According to DFT-r2SCAN, SrAuIn5 [P4/mmm, tetragonal] has a shortest Au–In bond length of 2.89 Å, a dNN(In–In) of 3.11 Å and a shortest Sr–In bond length of 3.35 Å.
According to DFT-HSE06, In7Cr9S24 [Cm] has a calculated bandgap of 1.48 eV.
According to DFT-r2SCAN, PbAlO(BO3) [Pbcn, orthorhombic] has a calculated smallest direct band-gap energy Eg,dir of 3.12 eV and a bandgap calculated with spin–orbit coupling (SOC) of 2.97 eV.
According to DFT-r2SCAN, Y2PdAl [P4/mmm, tetragonal] has a ħω_p of 3.65 eV, a √⟨v_F²⟩ of 4.90 ×10⁵ m/s, a product of resistivity and mean free path of 19.3 ×10⁻¹⁶ Ω m², a plasma frequency along the direction where it is lowest of 3.23 eV, a largest principal value of ωp of 3.85 eV and a ρ × λ (best axis) of 18.5 ×10⁻¹⁶ Ω m².
At the r²SCAN+U level, CuMgMn3O8 [C2/m] shows a calculated bandgap of 0.66 eV.
At the r²SCAN+U level, O3-type NaFeO2 shows a C11 of 278 GPa, a C12 of 90.5 GPa, a C13 of 55.2 GPa, a C33 of 212 GPa, a C44 of 65.0 GPa and a C14 of 3.8 GPa.
At the DFT-HSE06 level, YVO3 [C2/c, monoclinic] shows a largest magnitude of the magnetisation integrated over one V-centred atomic sphere of 1.49 Bohr magnetons. In the lab, YVO3 (phase not stated) shows an ordered moment of 1 μB (for V, C-type phase between 77 and 116 K, noncollinear, neutron scattering).
According to DFT-r2SCAN, Nb4GeB2As [P-6m2, hexagonal] has an average imaginary part of the interband relative permittivity (800–2500 nm) of 28.
According to DFT-r2SCAN, Gd2Cu2Cd [P4/mbm, tetragonal] has a cadmium 4d occupation number per atom of 9.9 and a centre of gravity of the occupied Cd 4d states with respect to the Fermi energy of -8.79 eV.
According to DFT-r2SCAN, NaLi6BiO6 [R-3m, rhombohedral] has a hole effective mass in the ab plane of 1.9 m_0 and a mh* (∥ c) of 1.3 m_0.
According to DFT-r2SCAN, Mg11Pd4Pt9 [Cmmm, orthorhombic] has a D(EF) with spin-orbit interaction of 0.23 per eV per atom.
According to DFT-r2SCAN, Ca2Zn12Al5 [R-3m, rhombohedral] has a ħω_p of 4.29 eV, a √⟨v_F²⟩ of 7.21 ×10⁵ m/s, a product of resistivity and mean free path of 20.8 ×10⁻¹⁶ Ω m², a plasma frequency along the direction where it is lowest of 4.26 eV, a largest principal value of ωp of 4.35 eV and a ρ × λ (best axis) of 20.4 ×10⁻¹⁶ Ω m².
At the DFT-r2SCAN level, Hf3Co2Cu3 [P-62m, hexagonal] shows an absolute value of the spin moment μS at the Co site (SOC included) of 0.54 Bohr magnetons.
At the r²SCAN+rVV10 level, C5H4AgF3N2O3S [C2/c, monoclinic] shows a C46 of 1.0 GPa.
At the DFT-r2SCAN level, BaPd4Si4 [I4/m, tetragonal] shows a B0 of 115 GPa.
At the DFT-r2SCAN level, NiPd2 [C2/m, monoclinic] shows a density of electronic states at εF of 0.66 per eV per atom.
According to r²SCAN+rVV10, MoO3Cl [P1, triclinic] has a volume of 17.6 Å^3/atom.
According to DFT-r2SCAN, YbAu3 [Pmmn, orthorhombic] has a bare conduction-electron plasma energy Ep of 3.74 eV, a Q_LSP (−ε′/ε″) at 633 nm of 0.92, a solar absorptance of an opaque sample of 30 %, a visible light transmittance of a 10 nm film of 35 % and an average imaginary part of the interband relative permittivity (800–2500 nm) of 44.
According to r²SCAN+rVV10, HgSn2Bi2 [P4/mbm, tetragonal] has an interband contribution to ε2 at 3 eV of 12 and an interband contribution to ε2 at 5 eV of 3.1.
At the DFT-r2SCAN level, Sr4CaAl9 [R-3m, rhombohedral] shows an interband contribution to ε2 at 0.5 eV of 35, an interband contribution to ε2 at 0.75 eV of 40, an interband contribution to ε2 at 1 eV of 37, an interband contribution to ε2 at 1.25 eV of 32, an interband contribution to ε2 at 1.5 eV of 21 and an interband contribution to ε2 at 2 eV of 21.
At the r²SCAN+rVV10 level, Rb3Sc2CrTe6 [C2/m, monoclinic] shows an occupied Te 5s band centre relative to the VBM of -10.59 eV, a tellurium 5p occupation number per atom of 4.8 and an occupied Te 5p band centre relative to the VBM of -2.20 eV.
According to DFT-r2SCAN, Pt8Zn2Si [C2/m, monoclinic] has a zz component of the Zn electric-field-gradient tensor in its principal axis system of 4.24 ×10²¹ V/m², a zinc electric field gradient (EFG) asymmetry parameter of 0.54, an absolute value of the nuclear quadrupole coupling constant of zinc of 12.5 MHz, a highest-frequency Zn NQR line of 3.57 MHz, a zz component of the Si electric-field-gradient tensor in its principal axis system of -1.58 ×10²¹ V/m² and a silicon electric field gradient (EFG) asymmetry parameter of 0.72.
According to DFT-r2SCAN, CeBr3F [Pmma, orthorhombic] has an Eg (r2SCAN, no SOC) of 0.70 eV.
At the r²SCAN with spin–orbit coupling level, MgHSe [C2/m, monoclinic] shows a valence-band spin splitting of 0.00 meV, an α (VB spin splitting) of 0.00 eV Å, a conduction-band spin splitting Δc of 0.00 meV and a conduction-band spin-splitting constant α of 0.00 eV Å.
At the DFT-r2SCAN level, NiPd2Au [R-3m] shows a PDOS(EF) of nickel 3d orbitals per eV per atom of Ni of 0.60, a PDOS(EF) of palladium 4d orbitals per eV per atom of Pd of 0.43 and a PDOS(EF) of gold 5d orbitals per eV per atom of Au of 0.097.
According to DFT-r2SCAN, Pt2Ag5Au4 [P2/m, monoclinic] has an interband contribution to ε2 at 0.5 eV of 47, an interband contribution to ε2 at 0.75 eV of 37, an interband contribution to ε2 at 1 eV of 38, an interband contribution to ε2 at 1.25 eV of 28, an interband contribution to ε2 at 1.5 eV of 22 and an interband contribution to ε2 at 2 eV of 16.
At the DFT-r2SCAN level, Ti2MnCo5B2 [P4/mbm] shows a PDOS(EF) of titanium 3d orbitals per eV per atom of Ti of 0.52, a PDOS(EF) of manganese 3d orbitals per eV per atom of Mn of 0.13, a PDOS(EF) of cobalt 3d orbitals per eV per atom of Co of 0.28 and a PDOS(EF) of boron 2p orbitals per eV per atom of B of 0.085.
According to DFT-r2SCAN, Y2CoZn [Amm2, orthorhombic] has a mean atoms-in-molecules (AIM) basin volume for Y of 18.1 Å3, a mean atoms-in-molecules (AIM) basin volume for Co of 26.6 Å3 and a mean atoms-in-molecules (AIM) basin volume for Zn of 25.2 Å3.
According to DFT-r2SCAN, SrPdGa [P-6m2, hexagonal] has an avg. Bader charge (Sr) of 1.39 e, an avg. Bader charge (Pd) of -1.16 e and an avg. Bader charge (Ga) of -0.22 e.
At the DFT-r2SCAN level, Ti4IrGa [C2/m] shows a PDOS(EF) of titanium 3d orbitals per eV per atom of Ti of 0.69, a PDOS(EF) of iridium 5d orbitals per eV per atom of Ir of 0.37, a PDOS(EF) of gallium 4s orbitals per eV per atom of Ga of 0.047 and a PDOS(EF) of gallium 4p orbitals per eV per atom of Ga of 0.27.
According to DFT-r2SCAN, Mg4HfIn5 [P4/mmm, tetragonal] has a hafnium 5d occupation number per atom of 3.1, a centre of gravity of the occupied Hf 5d states with respect to the Fermi energy of -1.84 eV, an indium 5s occupation number per atom of 1.3, a centre of gravity of the occupied In 5s states with respect to the Fermi energy of -5.66 eV, an indium 5p occupation number per atom of 2.7 and a centre of gravity of the occupied In 5p states with respect to the Fermi energy of -3.10 eV.
According to r²SCAN+rVV10, LaBr2Cl [P2_1/m, monoclinic] has a C11 of 46.4 GPa, a C12 of 30.4 GPa, a C13 of 19.2 GPa, a C22 of 66.6 GPa, a C23 of 32.7 GPa and a C33 of 51.2 GPa.